Calculations on Ga substituting for Sc in ScZnInO4 in Imma (1 in 4) with mBJ yield a calculated largest spacing between adjacent energy levels near the Fermi level of 4.068 eV and a calculated energy of the lowest unoccupied state relative to the highest occupied state of 4.068 eV.
Calculations on a (010)-oriented surface of GeMoSi₃W in Amm2 (6.8 Å slab) with r2SCAN yield a surface energy per unit area of 2.20 J/m2.
With PBEsol, we obtain for a neutral O vacancy (site 2 of 3) in O₈Si₃Ti in Cmmm (simulation box of 24 atoms) an avg. 1NN radial relaxation around the defect (+ outward, − inward) of -0.062 Å and a maximum change in position of a host atom of 0.285 Å.
With LDA, we obtain for the (0001) surface of Mn3Pt in P63/mmc (7.9 Å film) (remark: doubtful) a surface energy per unit area of 3.07 J/m2.